HSE12 predicts that the (11-20) surface of In4P3As in R3m (8.4 Å film) (remark: doubtful: it includes the strain energy of another functional's geometry) has an E_surf of 0.6 J m⁻².
DFT-LDA predicts that the (001) surface of Sc2TiO5 in Cmcm (10.0 Å film) (remark: doubtful: it includes the strain energy of another functional's geometry) has an E_surf of 1.1 J m⁻².
rev-vdW-DF2 gives the (010) surface of Pd6AuSb2 in C2/m (8.3 Å film) (remark: doubtful: it includes the strain energy of another functional's geometry) an E_surf of 1.2 J m⁻².
r2SCAN+SOC gives a (10-10)-oriented surface of In3Pd2PtY3 in P-62m (6.6 Å film) (remark: doubtful: it includes the strain energy of another functional's geometry) an E_surf of 1.4 J m⁻².
HISS predicts that a (11-20)-oriented surface of lithium niobate-type TiMgO3 (10.1 Å film) (remark: doubtful: it includes the strain energy of another functional's geometry) has an E_surf of 1.5 J m⁻².
r2SCAN meta-GGA gives a (100)-oriented surface of Zn3Zr2 in Fdd2 (6.9 Å film) an E_surf of 1.8 J m⁻².
HSE06 hybrid DFT predicts that a (100)-oriented surface of ordered In2S1.5Se1.5 in C2 (9.8 Å film) has an E_surf of 0.3 J m⁻².
r2SCAN meta-GGA predicts that the (010) surface of YCuO3 in Pbcm (6.1 Å film) has an E_surf of 1.2 J m⁻².